Computed values

Task: estimate the rev-vdW-DF2 result for a 3-layer stack of BN in Ab Bc Ab stacking (sites lettered from the bottom, anions in capitals, doped by two symmetric gates, carriers at 300 K, atoms held fixed) (remark: not checked against measurements).
Answer: share of the carriers on layer 1 from the bottom with 3×10¹³ holes per cm² 0.47, share of the carriers on layer 2 from the bottom with 3×10¹³ holes per cm² 0.07, share of the carriers on layer 3 from the bottom with 3×10¹³ holes per cm² 0.47, share of the carriers on layer 1 from the bottom with 1×10¹³ holes per cm² 0.46, share of the carriers on layer 2 from the bottom with 1×10¹³ holes per cm² 0.07 and share of the carriers on layer 3 from the bottom with 1×10¹³ holes per cm² 0.46

Q: What does DFT-LDA give for few-layer WSe2 (N = 4, stacking order AbA BcB AbA BcB) (stacking listed bottom to top, anions in uppercase, symmetric dual-gate doping, electronic temperature 300 K, fixed atomic positions) (remark: not checked against measurements)?
A: The share of the carriers on layer 1 from the bottom with 3×10¹³ holes per cm² is 0.16, the share of the carriers on layer 2 from the bottom with 3×10¹³ holes per cm² is 0.36, the share of the carriers on layer 3 from the bottom with 3×10¹³ holes per cm² is 0.31, the share of the carriers on layer 4 from the bottom with 3×10¹³ holes per cm² is 0.18, the share of the carriers on layer 1 from the bottom with 1×10¹³ holes per cm² is 0.12 and the share of the carriers on layer 2 from the bottom with 1×10¹³ holes per cm² is 0.41.

Q: What does DFT-LDA give for a 3-layer stack of MoSe2 in AbA CaC AbA stacking (sites lettered from the bottom, anions in capitals, doped by two symmetric gates, carriers at 300 K, atoms held fixed) (remark: not checked against measurements)?
A: The share of the carriers on layer 1 from the bottom with 3×10¹³ holes per cm² is 0.24, the share of the carriers on layer 2 from the bottom with 3×10¹³ holes per cm² is 0.53, the share of the carriers on layer 3 from the bottom with 3×10¹³ holes per cm² is 0.24, the share of the carriers on layer 1 from the bottom with 1×10¹³ holes per cm² is 0.22, the share of the carriers on layer 2 from the bottom with 1×10¹³ holes per cm² is 0.56 and the share of the carriers on layer 3 from the bottom with 1×10¹³ holes per cm² is 0.22.

Q: What does DFT-LDA give for the WSSe/WSSe bilayer (AbA BcB, bottom layer Se-W-S, top layer S-W-Se, both read upward) (stacking listed bottom to top, anions in uppercase, symmetric dual-gate doping, electronic temperature 300 K, fixed atomic positions) (remark: not checked against measurements)?
A: The share of the carriers on layer 1 from the bottom with 3×10¹³ holes per cm² is 0.47, the share of the carriers on layer 2 from the bottom with 3×10¹³ holes per cm² is 0.53, the share of the carriers on layer 1 from the bottom with 1×10¹³ holes per cm² is 0.47, the share of the carriers on layer 2 from the bottom with 1×10¹³ holes per cm² is 0.53, the share of the carriers on layer 1 from the bottom with 0.3×10¹³ holes per cm² is 0.47 and the share of the carriers on layer 2 from the bottom with 0.3×10¹³ holes per cm² is 0.53.

Q: What does r2SCAN+rVV10 give for 3L-MoS2 in the AbA-BcB-AbA configuration (stacking listed bottom to top, anions in uppercase, symmetric dual-gate doping, electronic temperature 300 K, fixed atomic positions) (remark: not checked against measurements)?
A: The share of the carriers on layer 1 from the bottom with 3×10¹³ holes per cm² is 0.23, the share of the carriers on layer 2 from the bottom with 3×10¹³ holes per cm² is 0.53, the share of the carriers on layer 3 from the bottom with 3×10¹³ holes per cm² is 0.23, the share of the carriers on layer 1 from the bottom with 1×10¹³ holes per cm² is 0.21, the share of the carriers on layer 2 from the bottom with 1×10¹³ holes per cm² is 0.58 and the share of the carriers on layer 3 from the bottom with 1×10¹³ holes per cm² is 0.21.

Task: estimate the DFT-LDA result for a van der Waals stack of two oppositely oriented PtSe2 monolayers in the AbC AcB arrangement (stacking listed bottom to top, anions in uppercase, symmetric dual-gate doping, electronic temperature 300 K, fixed atomic positions) (remark: not checked against measurements).
Answer: share of the carriers on layer 1 from the bottom with 3×10¹³ holes per cm² 0.52, share of the carriers on layer 2 from the bottom with 3×10¹³ holes per cm² 0.48, share of the carriers on layer 1 from the bottom with 1×10¹³ holes per cm² 0.52, share of the carriers on layer 2 from the bottom with 1×10¹³ holes per cm² 0.48, share of the carriers on layer 1 from the bottom with 0.3×10¹³ holes per cm² 0.52 and share of the carriers on layer 2 from the bottom with 0.3×10¹³ holes per cm² 0.48

Task: estimate the rev-vdW-DF2 with spin-orbit coupling result for a bilayer of α-In2Se3-type In2S3 (fourfold side down) on α-In2Se3-type In2S3 (fourfold side up) in AcBbA BcCaB stacking (sites lettered from the bottom, anions in capitals, doped by two symmetric gates, carriers at 300 K, atoms held fixed) (remark: not checked against measurements).
Answer: share of the carriers on layer 1 from the bottom with 3×10¹³ holes per cm² 0.51, share of the carriers on layer 2 from the bottom with 3×10¹³ holes per cm² 0.49, share of the carriers on layer 1 from the bottom with 1×10¹³ holes per cm² 0.52, share of the carriers on layer 2 from the bottom with 1×10¹³ holes per cm² 0.48, share of the carriers on layer 1 from the bottom with 0.3×10¹³ holes per cm² 0.55 and share of the carriers on layer 2 from the bottom with 0.3×10¹³ holes per cm² 0.45

Task: estimate the DFT-LDA result for a van der Waals stack of two oppositely oriented PtS2 monolayers in the AbC AcB arrangement (stacking listed bottom to top, anions in uppercase, symmetric dual-gate doping, electronic temperature 300 K, fixed atomic positions) (remark: not checked against measurements).
Answer: share of the carriers on layer 1 from the bottom with 3×10¹³ holes per cm² 0.55, share of the carriers on layer 2 from the bottom with 3×10¹³ holes per cm² 0.45, share of the carriers on layer 1 from the bottom with 1×10¹³ holes per cm² 0.55, share of the carriers on layer 2 from the bottom with 1×10¹³ holes per cm² 0.45, share of the carriers on layer 1 from the bottom with 0.3×10¹³ holes per cm² 0.55 and share of the carriers on layer 2 from the bottom with 0.3×10¹³ holes per cm² 0.45

Q: What does rev-vdW-DF2 give for an antiparallel bilayer of MoSe2 on WSe2 in AbA CbC stacking (sites lettered from the bottom, anions in capitals, strained to a common lattice, doped by two symmetric gates, carriers at 300 K, atoms held fixed) (remark: not checked against measurements)?
A: The share of the carriers on layer 1 from the bottom with 3×10¹³ holes per cm² is 0.63, the share of the carriers on layer 2 from the bottom with 3×10¹³ holes per cm² is 0.37, the share of the carriers on layer 1 from the bottom with 1×10¹³ holes per cm² is 0.67, the share of the carriers on layer 2 from the bottom with 1×10¹³ holes per cm² is 0.33, the share of the carriers on layer 1 from the bottom with 0.3×10¹³ holes per cm² is 0.71 and the share of the carriers on layer 2 from the bottom with 0.3×10¹³ holes per cm² is 0.29.

Task: estimate the rev-vdW-DF2 with spin-orbit coupling result for the MoSSe/MoSSe bilayer (AbA BcB, bottom layer Se-Mo-S, top layer S-Mo-Se, both read upward) (stacking listed bottom to top, anions in uppercase, symmetric dual-gate doping, electronic temperature 300 K, fixed atomic positions) (remark: not checked against measurements).
Answer: share of the carriers on layer 1 from the bottom with 3×10¹³ holes per cm² 0.47, share of the carriers on layer 2 from the bottom with 3×10¹³ holes per cm² 0.53, share of the carriers on layer 1 from the bottom with 1×10¹³ holes per cm² 0.47, share of the carriers on layer 2 from the bottom with 1×10¹³ holes per cm² 0.53, share of the carriers on layer 1 from the bottom with 0.3×10¹³ holes per cm² 0.47 and share of the carriers on layer 2 from the bottom with 0.3×10¹³ holes per cm² 0.53

Q: What does rev-vdW-DF2 with spin-orbit coupling give for a 4-layer stack of InSe in AbbA BccB CaaC AbbA stacking (stacking listed bottom to top, anions in uppercase, symmetric dual-gate doping, electronic temperature 300 K, fixed atomic positions) (remark: not checked against measurements)?
A: The share of the carriers on layer 1 from the bottom with 3×10¹³ holes per cm² is 0.20, the share of the carriers on layer 2 from the bottom with 3×10¹³ holes per cm² is 0.30, the share of the carriers on layer 3 from the bottom with 3×10¹³ holes per cm² is 0.30, the share of the carriers on layer 4 from the bottom with 3×10¹³ holes per cm² is 0.20, the share of the carriers on layer 1 from the bottom with 1×10¹³ holes per cm² is 0.17 and the share of the carriers on layer 2 from the bottom with 1×10¹³ holes per cm² is 0.32.

Q: What does r2SCAN+rVV10 give for an R-stacked WS2(top)/MoS2(bottom) bilayer in the AbA BcB registry (bottom-up stacking notation, uppercase anions, strained into a commensurate 1×1 cell, clamped-ion calculation with symmetric dual-gate doping and 300 K carriers) (remark: not checked against measurements)?
A: The share of the carriers on layer 1 from the bottom with 3×10¹³ holes per cm² is 0.40, the share of the carriers on layer 2 from the bottom with 3×10¹³ holes per cm² is 0.60, the share of the carriers on layer 1 from the bottom with 1×10¹³ holes per cm² is 0.38, the share of the carriers on layer 2 from the bottom with 1×10¹³ holes per cm² is 0.62, the share of the carriers on layer 1 from the bottom with 0.3×10¹³ holes per cm² is 0.37 and the share of the carriers on layer 2 from the bottom with 0.3×10¹³ holes per cm² is 0.63.